r2SCAN+rVV10 gives AgAmBr6 (space group C2/m) an energy of formation of -0.95 eV per atom.
r²SCAN gives Li2MgIr (space group P-43m) an energy of formation of -0.15 eV per atom.
r²SCAN predicts that BaMg9Ga2 (space group I41/amd) has an energy of formation of -0.15 eV per atom.
r²SCAN predicts that Lu2Zn17 (space group R-3m) has an energy of formation of -0.24 eV per atom.
r²SCAN predicts that NaSrAsO4 (space group Pnma) has an energy of formation of -2.28 eV per atom.
r²SCAN predicts that AgAu3Ga2 (space group C2/c) has an energy of formation of -0.10 eV per atom.
r²SCAN predicts that CaMgP (space group I4/mmm) has an energy of formation of -0.99 eV per atom.
r²SCAN predicts that Y3Ru2Ge (space group P4/mmm) has an energy of formation of -0.49 eV per atom.
r²SCAN predicts that PbCdOCl2 (space group P21/c) has an energy of formation of -1.39 eV per atom.
r²SCAN gives Ba2CaZn3Ge4 (space group P-4m2) an energy of formation of -0.46 eV per atom.
r²SCAN gives RuRh9Pt2 (space group P4/mmm) an energy of formation of -0.01 eV per atom.
r²SCAN gives RuB (space group Immm) an energy of formation of -0.35 eV per atom.
r²SCAN predicts that Hf4AuC3 (space group P63/mmc) has an energy of formation of -0.96 eV per atom.
r²SCAN gives ordered Cd0.5Zn0.5O (space group P3m1) an energy of formation of -1.34 eV per atom.
r²SCAN predicts that Nd3Pt2 (space group R-3) has an energy of formation of -1.03 eV per atom.
r2SCAN+rVV10 gives ordered Cs0.5Rb0.5Se (space group P-62m) an energy of formation of -1.12 eV per atom.